Calculated properties

Compound; Symmetry; Case; Method; Remark; Result
amorphous phase of In-Ga-Zn-O with 4:1:1 cation stoichiometry; -; "Ga atom (bonded to 4 O; 2.38 Å from the defect) at interstitial H (charge -1; as a hydroxyl; nearest metals Ga at 2.4 Å, In at 2.7 Å, In at 2.7 Å, In at 2.9 Å and In at 3.1 Å)"; HSE06 on r2SCAN geometries; "such values missed their lab check; a learned potential made the glass; metals trap two of the electrons, and in HSE06 such forms are almost never as stable as charge +1; includes a lasting rearrangement of the glass"; quadrupole coupling C_Q of ⁷¹Ga 15.2 MHz
product complex for the gas-phase ligand-exchange reaction MoO(CH3)2Cl2 + Al(CH3)3 → MoO(CH3)3Cl + Al(CH3)2Cl; -; S = 0; ωB97M-V//ωB97X-D3(BJ) (ωB97X-V for some structures); not checked against measurements; enthalpy at 298 K relative to the separated reactants -139.5 kJ/mol
the gas-phase dissociative ionization e⁻ + CrOF4 → CrOF3⁺ + F + 2 e⁻; -; -; CCSD(T)//ωB97X-D3(BJ); "not checked against measurements; some of this molecule's thresholds have a large triples correction"; thermochemical threshold energy at 0 K 12.87 eV
strontium and hafnium co-doped zinc blende GaN, 8.33 at.% Sr and 8.33 at.% Hf on the cation sublattice; -; fully relaxed, single Ga40Sr4Hf4N48 SQS; HSE06 on r2SCAN+rVV10 geometries; this method missed its lab check; calculated band gap (counting any defect levels) 2.50 eV
one additional S atom incorporated in an amorphous WN matrix; -; mean over cells, migration-limiting transition state of the easiest endless route; r²SCAN; a learned potential made the glass; "distance from S to the nearest host atom 2.03 Å; coordination number of S 6.3"
H-terminated Ge(100)-(2×1) with one H per dimer atom; -; reaction Ge-H* + Ti(OiPr)4 → Ge-Ti(OiPr)3* + iPrOH (ligand exchange on a hydrogen-ended surface), 1.28 nm² simulation cell; r2SCAN+rVV10; -; length of the new Ti-Ge bond in the product 2.61 Å
slab model of the antipolar orthorhombic Pbca ZrO2 (100) surface (free-standing, 6 cation layers); -; 1 adsorbed HF per face per 27 Å² surface unit cell, indices based on a 10.1 × 5.3 × 5.1 Å unit cell; r2SCAN+rVV10; "not checked against measurements; the bare film is only metastable"; energy change from the bare film (per HF taken up, negative if favorable) -2.410 eV
amorphous InGaZnO4; -; "O atom (bonded to 2 In and 1 Zn; 2.93 Å from the defect) at an O vacancy holding one H (charge -1; as H on metal; the missing O was bonded to 3 In and 1 Zn; nearest metals In at 1.7 Å, Zn at 1.7 Å, In at 2.1 Å, In at 2.5 Å and Ga at 3.6 Å)"; LAK on r2SCAN geometries; "such values missed their lab check; a learned potential made the glass; it may ionize in a larger cell; metals trap two of the electrons, and in HSE06 such forms are almost never as stable as charge +1"; quadrupole coupling C_Q of ¹⁷O 4.88 MHz
reaction Hf(CH3O)(MeCp)2(NH2)* → Hf(CH3O)(MeCp)2* + NH2* on Hf/N-terminated HfN(100); -; -; optB88-vdW//rev-vdW-DF2; this method puts whole depositions too far uphill; reaction energy (each species adsorbed separately) 0.54 eV
Si-Si bond oxidation by H2O2 in water (silicon cluster model SiH(SiH3)2-SiH3); -; 4 additional H2O treated explicitly, etchant at 1 mol dm⁻³, oxidation in one elementary step as an alternative to the lowest route found; r2SCAN-D4/SMD//B3LYP-D4; this method missed its lab check; Gibbs energy barrier at 25 °C (largest rise from the reactants or any minimum reached first) 86.2 kJ/mol
a-HfO2 on a-In3GaZn2O8; -; "Zn atom (bonded to 5 O at 1.97 to 2.08 Å; bonded to the added O; 0.4 Å into the amorphous In3GaZn2O8 from the interface) at interstitial O (charge -2; 0.8 Å into the amorphous In3GaZn2O8 from the interface) in a stack"; HSE06 ΔSCF; "atoms' shifts narrowly missed their lab check; one small model of the interface; includes a wider rearrangement of the stack"; core-level Zn 2p binding-energy shift (relative to the mean line inside the amorphous In3GaZn2O8 without the defect) -0.63 eV
α-cristobalite SiO2(101) with 4.9 single silanols per nm²; -; band of the symmetric Ru-C stretch of CH bonded to two C and Ru (one mode per cell) at the reacting site before the step O-Ru(C5H5)* + H2O + H2O → O-Ru(OH)* + CpH + H2O (earlier: RuCp2 binds at O-H and loses Cp as CpH), 1.6 nm² cell; GGA-PBEsol; "not checked against measurements; less sure, as it couples to atoms that were held; rough, from few k-points"; infrared intensity (per cell, summed over both in-plane directions) 7.9 km/mol
monoclinic hafnia; -; complex of a scandium dopant on a hafnium site and interstitial lithium, charge +1, spin 1/2, about C1 symmetry, nucleus: O with 1 Li at 2.07 Å, 2 Hf at 2.08 to 2.16 Å and 1 Sc at 2.10 Å, 2.62 Å from the atom with the most spin; r2SCAN on HSE06 geometries; -; "quadrupole coupling eQVzz/h of ¹⁷O -2.37 MHz; net spin on the atom (in its Voronoi cell) 0.109 electrons"
GaSe-type InTe in a parallel bilayer, interlayer slip from the AbbA BccB to the AbbA CaaC stacking; -; bottom-up stacking notation, uppercase anions; DFT-LDA; the same calculation in r2SCAN+rVV10 missed its lab check; width of a shear domain wall (Frenkel-Kontorova model) 2.99 nm
zinc-blende indium(III) phosphide; #216; copper dopant on an indium site, spin-polarized, total moment 2 μB at charge state 0 and 1 μB at charge state -1; HISS; such values missed their lab check; "relaxation energy (charge 0, from the geometry of charge -1) 0.12 eV; Huang Rhys factor (charge 0, from the geometry of charge -1) 7.5; effective phonon energy (charge 0, along the 0/-1 configuration coordinate) 14 meV; relaxation energy (charge -1, from the geometry of charge 0) 0.14 eV; Huang Rhys factor (charge -1, from the geometry of charge 0) 8.4; effective phonon energy (charge -1, along the 0/-1 configuration coordinate) 15 meV"
F_i defect in amorphous In-Ga-Zn oxide, cation ratio In:Ga:Zn = 1:4:1; -; mean value over the sites; HSE06 + transition-state theory with r2SCAN prefactors; "a learned potential made the glass; not checked against measurements; a lower hop is often missed; one hop doesn't show how mobile it is"; "log10 of the lowest-barrier hop's rate per second (charge -1, F moves to another place, at 100 °C) -2.0; log10 of the lowest-barrier hop's rate per second (charge -1, F moves to another place, at 250 °C) 2.3; log10 of the lowest-barrier hop's rate per second (charge -1, F moves to another place, at 400 °C) 4.7"
clean Cu(111); -; "C atom (in C5H5; bonded to H and 2 C, and to Cu of the surface; one of 5 alike) of reacted LaCp3 (split into C10H10La (on Cu) and C5H5 (on Cu)), adsorbate coverage of 1.14 per nm²"; r2SCAN+rVV10; other products may be lower; "bond length C-H 1.09 Å; shortest bond length C-C 1.43 Å; longest bond length C-C 1.44 Å; bond length C-Cu (to the surface) 2.18 Å; height above the adsorbate-free surface's top heavy atom 2.2 Å"
Zn2SnO4 (P4122) doped with 1.5×10^21 cm^-3 Ta on Sn sites (12.5% substitution); -; regularly spaced neutral dopants, constrained to the pristine r2SCAN cell, no SO coupling; HSE06 on r2SCAN geometries; not checked against measurements; Fermi level above the conduction band edge (undoped host with as many electrons in jellium) 1.439 eV
the reaction Nb(CH3)3Cl2* → Nb(CH3)3Cl* + Cl* on Si-terminated NbSi2(10-12) precovered with 5.2 I per nm²; -; 1.53 nm² cell; harmonic transition-state theory on RPBE//rev-vdW-DF2; "the surface itself rearranges; the layer rearranges into a higher form than its reference, and a lower one may exist; may be too fast, as any rise to the separated fragments isn't counted"; log10 of the reaction probability per collision from the gas (300 °C, if the layer doesn't block it) -44.6
clean InAs(111)B-2×2; -; reaction GaCl3(g) → GaCl2* + Cl* (dissociative adsorption) at two atoms of one trimer (bare As and bare As), 1.92 nm² cell; rev-vdW-DF2//r2SCAN+rVV10; not checked against measurements; "adsorption energy before reaction (negative if bound) -0.90 eV; reaction energy (from the separated reactants to the product) -0.43 eV"
clean Ru(0001); -; one impact of a neutral 15 eV Ar atom, perpendicular impact, aimed 0.77 Å laterally from a surface Ru at the very top and 1.30 Å from a deeper Ru 2.0 Å beneath the top, 0 K slab, at the instant of greatest force on the projectile; RPBE on r2SCAN geometries; "not checked against measurements; one trajectory, not a mean"; potential energy (relative to the slab at rest and the projectile far away) 10.85 eV
first transition state in the aqueous cleavage of the Si-O bond of Si(OH)3-OC(O)CH3 (a cluster model of deposited SiO2) by OH⁻; -; "3 further explicit waters, etchant at 1 mol/L, associative path; at this point: Si-O forms and 2 H transfers"; ωB97M-V/SMD//B3LYP-D4; -; "Si-O Wiberg bond order (bond to the leaving group) 0.52; intrinsic atomic orbital charge on the central Si 1.87 e; intrinsic atomic orbital charge on the leaving O -0.68 e; Si-O Wiberg bond order (forming bond) 0.28"
zinc-blende GeSi; #216; niobium dopant on a silicon site; DD-RSH-CAM; "a charge may not be stable; unreliable, as a larger cell changes the relaxation energy greatly"; "relaxation energy (electron capture at charge 0) 0.17 eV; mean phonon energy (electron capture at charge 0) 23 meV"
a-Mo48Si12O40; -; generated by melt quenching; r2SCAN on PBEsol geometries; "its elements have begun to separate, so it may depend on the cell's size; a learned potential made the glass"; "rough share of the projected density of states at the Fermi level (on Mo) 92 %; rough share of the projected density of states at the Fermi level (on Si) 1 %; rough share of the projected density of states at the Fermi level (on O) 7 %"
amorphous Ga-Zn-O with Ga:Zn = 1:1; -; "Zn atom (bonded to 4 O; 3.57 Å from the defect) at an O vacancy holding one H (charge +1; as H on metal; the missing O was bonded to 2 Ga and 2 Zn; nearest metals Ga at 1.8 Å, Ga at 2.1 Å, Zn at 2.4 Å, Zn at 2.4 Å and Zn at 3.5 Å)"; LAK on r2SCAN geometries; "such values missed their lab check; a learned potential made the glass; the sign means little, as η is near 1"; quadrupole coupling C_Q of ⁶⁷Zn 13.3 MHz
H-passivated diamond(111), one H on each top C atom; -; etch step (*C)3CH + NF2(g) → (*C)3C• + NHF2(g) (NF2• taking H), lateral cell size: 0.88 nm²; r2SCAN+rVV10; -; "N-H distance at the transition state (a bond that the reaction forms) 1.21 Å; C-H distance at the transition state (a bond that the reaction breaks) 1.51 Å; lower bound on the transition state's imaginary frequency 1252 cm-1"
(Ca, Si)-codoped w-Al0.67Sc0.33N with Ca on 2.08% and Si on 2.08% of cation sites; -; fully relaxed, one Al30Sc16SiCaN48 SQS, lowest unconstrained polarization switching pathway found for 48 f.u.; r²SCAN; not checked against measurements; switching barrier 67.2 meV per formula unit
splitting in aqueous solution, by the F⁻ anion with the NH4⁺ cation, of the Si–N bond in the Si(NH2)(OH)2-NHSiH3 cluster used to model silicon nitride; -; 3 extra explicit H2O, [preassociated etchant] = 1 M, associative mechanism; ωB97M-V/C-PCM//B3LYP-D4; "this method missed its lab check; the change with temperature is unreliable; probably overstates the barrier, as another protonated group would leave first; ωB97M-V's Si-N barriers are far below those from measured etch rates"; log10 of the Eyring rate per bond in s⁻¹ (80 °C, 1 mol/L of preassociated etchant) 2.8
w-aluminum nitride; -; zirconium dopant on an aluminum site, charge state -1, 2 unpaired electrons; r²SCAN; -; "distance from Zr to N (the 3 nearest N) 2.13 Å; stretching force constant between Zr and N (the 3 nearest N) 11.5 eV/Å²; distance from Zr to N (the 4th nearest N) 2.34 Å; stretching force constant between Zr and N (the 4th nearest N) 5.3 eV/Å²"
the gas-phase dissociation SeH(hmds) → SeH + hmds; -; hmds: bis(trimethylsilyl)amido; B2GP-PLYP-D3(BJ)//ωB97X-D3(BJ); not checked against measurements; bond dissociation energy at 0 K 2.61 eV
amorphous phase of In-Ga-Zn-O with 2:1:1 cation stoichiometry; -; In atom (bonded to 5 O at 2.00 to 2.36 Å), quenched sample no. 8, free of defects; r2SCAN with semicore states; "such values missed their lab check, which had only other elements; a learned potential made the glass"; quadrupole coupling C_Q of ¹¹⁵In -227 MHz
amorphous phase of In-Ga-Zn-O with 2:1:3 cation stoichiometry; -; O atom (bonded to 1 In, 1 Ga and 1 Zn at 1.92 to 2.13 Å), quenched sample no. 5, free of defects; LAK on r2SCAN geometries; "such values missed their lab check; a learned potential made the glass"; quadrupole coupling C_Q of ¹⁷O 4.08 MHz